DFT results

| Compound | Case | Theory | Remark | Surface stress along the 6.46 Å cell edge (tensile positive) [N/m] | Surface stress perpendicular to the 6.46 Å cell edge (tensile positive) [N/m] | Magnitude of the surface shear stress along the 6.46 Å cell edge [N/m] |
|---|---|---|---|---|---|---|
| substrate-free film of 6 cation layers cut parallel to (10-10) from a wurtzite-type ZnO crystal (P63mc) | 2×1 cell, with 2 × (O replaced by 2 F) on each face per 34 Å² cell | r2SCAN+rVV10 | not checked against measurements | 1.34 | 0.45 | 0.00 |